Calculations on the InZn3Ca4(1 0 0) surface [I4/mmm] (film thickness 5.2 Å) with DFT-PBEsol yield a work function of 3.00 eV.